Compound  Case  Method  Remark  Binding energy, positive = bound, referenced to 2 separate H interstitial atoms 5.0 Å into the amorphous SiO2, at EF = EC(a-InGaZnO4) [eV]
O vacancy with added 2 H near the interface of amorphous SiO2 on amorphous InGaZnO4 (model 2)  5.7 Å into the amorphous SiO2 from interface 1  r²SCAN  one site in one model; not checked against measurements  1.16